alpha-quartz germania [P3₁21], P_O center by HSE06 → nearest-neighbour P–O distance, charge state +5 1.55 Å, P off-site displacement, q = +5 1.22 Å, nearest-neighbour P–O distance, charge state +4 1.51 Å, P off-site displacement, q = +4 2.16 Å, nearest-neighbour P–O distance, charge state +3 1.55 Å, P off-site displacement, q = +3 0.85 Å
low-density a-InGaZnO₄ (ρ = 5.53 g/cm³), O atom (neighbours Ga at 1.86 Å (which has 3 O), Zn at 2.04 Å (5 O), Zn at 2.05 Å (4 O), Zn at 2.06 Å (5 O); 2.8 Å from the defect) at an O vacancy (charge +1; the missing O was bonded to 2 In and 1 Ga; nearest metals Ga at 1.8 Å, In at 2.4 Å, In at 3.0 Å, Zn at 3.1 Å and In at 3.4 Å) by HSE06 on r2SCAN geometries (remark: a learned potential made the glass; it may ionize in a larger cell; this form is never the stable one in HSE06) → Ns↑ − Ns↓ in the atom's PAW sphere 0.010 electrons, on-site p spin magnetisation within the PAW radius 0.065 electrons
polar orthorhombic (Pca21) ZrO2 with Ba on 3.12% of the cation sites and compensating vacancies on 1.56% of the O sites, (111) film at -1% biaxial strain, one quasi-random Zr31BaO63 cell, uniform polarization reversal with the polar and spacer layers swapping roles by LDA (remark: not checked against measurements) → energy barrier for polarization reversal 50.3 meV per formula unit, ΔE between final and initial polarization states, E_final − E_initial, with dopants kept on their original sites 37.8 meV per formula unit, Ps = ΔP/2 along the c axis 52.6 μC/cm²
dihafnium silicide [I4/mcm], Hfᵢ center by RPBE + defect scattering theory (remark: not checked against measurements; another form has nearly the same energy) → direction-averaged residual resistivity per atomic percent in the dilute limit 47.6 μΩ cm per at.%